Calculated properties

orthorhombic Hf3TaC4 in Cmmm / GGA-PBEsol / atomic volume: 11.8 Å³ per atom